Computed values

* α-quartz silica, pair made of a substitutional aluminum impurity at the silicon site and lithium in an interstitial position (Al_Si–Li_i), ground-state configuration in each charge state: hybrid DFT (HSE06) (remark: not checked against measurements) relaxation volume (charge 0) 14.7 Å³, slope of the formation energy with tensile biaxial strain in the (001) plane (charge 0) -70 meV/%, slope of the formation energy with tensile strain under uniaxial stress along [100] (charge 0, minimum over orientations) -43 meV/%, slope of the formation energy with tensile strain under uniaxial stress along [100] (charge 0, maximum over orientations) -15 meV/%
* monoclinic HfO2, Tc-for-Hf substitution, charge -1, spin 1, about C1 symmetry, nucleus: Hf with 7 O at 2.04 to 2.25 Å, 3.39 Å from the atom with the most spin: r2SCAN on HSE06 geometries (remark: hardly checked against measurements for such a metal; the isotropic part lacks core polarization) isotropic ¹⁷⁷Hf hyperfine coupling a 5.84 MHz, axial ¹⁷⁷Hf hyperfine coupling b (A∥ = a + 2b) 0.27 MHz